Formula & Space group & Case & Functional & Unit-cell edge length a [Å] & Lattice parameter b [Å] & c [Å] & Density [g/cm³] & Nearest-neighbor distance averaged over all atoms [Å] & Shortest Si–X distance (X in the first shell) [Å] \\
\hline
Sn4Ge3Si5 & Cm & +2% biaxial strain in the (010) plane & DFT (LDA) & 11.59 & 4.061 & 13.97 & 4.207 & 2.452 & 2.329 \\